Simulation summary

formula & case & functional & remark & polarization P from ionic displacements and formal charges [μC/cm²] \\
\hline
(Dy, F) co-doped rutile TiO2 with 1 Dy replacing Ti and 1 F replacing O in 16 formula units & lowest-energy configuration found, relaxed to zero stress, space group Cm, parent rutile axes with a ≤ b & PBEsol & not checked against measurements; the rutile cell can't hold a distortion that may lower it; the cell is polar, so this may be a frozen ferroelectric's response; undoped rutile TiO2 comes out much too soft; includes local shifts around the defects & 9.7 \\
rutile TiO2 with 2 Al for Ti and 1 O vacancy in 8 formula units & lowest arrangement found, (101) film strained 50% of the way to the lattice of IrO2, space group P1, the ideal rutile cell's axes & PBEsol & not checked against measurements; the film keeps a shear from its dopants' order; undoped rutile TiO2 comes out much too soft; includes local shifts around the defects & 13.5 \\